{"compound": "splitting of a free, rearranged FeI2(CO)⁺ ion into neutral FeI(CO) and a singly charged iodine cation", "method": "ωB97M-V//ωB97X-D3(BJ)", "remark": "not checked against measurements; includes a large, rough spin-orbit shift; spin-contaminated", "dissociation energy at 0 K [eV]": 3.61}
{"compound": "gas-phase dissociation HfCp2Me⁺ → HfCp2⁺ + CH3", "method": "ωB97M-V//ωB97X-D3(BJ)", "remark": "not checked against measurements", "dissociation energy at 0 K [eV]": 2.97}
{"compound": "the gas-phase dissociation ZnEt(nBu)⁺ → Zn(nBu)⁺ + C2H5", "method": "ωB97M-V//ωB97X-D3(BJ)", "remark": "not checked against measurements", "dissociation energy at 0 K [eV]": 1.53}
{"compound": "reaction Mo(NH2)3⁺(g) → Mo(NH2)2(g) + NH2⁺(g)", "method": "ωB97M-V//ωB97X-D3(BJ)", "remark": "not checked against measurements", "dissociation energy at 0 K [eV]": 7.97}